When CuC₆O₂NH₄ [P2₁/c, No. 14] is calculated with derived from HSE06, and from the study of self-trapping (r2SCAN+rVV10, with the carrier's self-interaction removed), with any spin-orbit correction, the calculated conduction band minimum relative to the small hole polaron level, with any spin-orbit correction to Eg is 1.90 eV. When AgAu₃₁S₁₆ [R3̄m, No. 166] is calculated with B3LYP, the magnetization M is 0.00 μ_B/atom.